Computed values

Task: estimate the r2SCAN+U result for O₂₄P₆SbV₅ [P1].
Answer: magnetization 0.054 T

Q: What does r2SCAN+rVV10 give for GeLa₃N [P4/mbm]?
A: The magnetization is 0.084 T and the spin polarization ratio at the Fermi level is -3 %.